Q: What does r²SCAN give for LiZnAsO4·H2O [Pna21]?
A: The heat capacity per unit mass at constant volume and 298 K is 0.713 kJ/(kg K).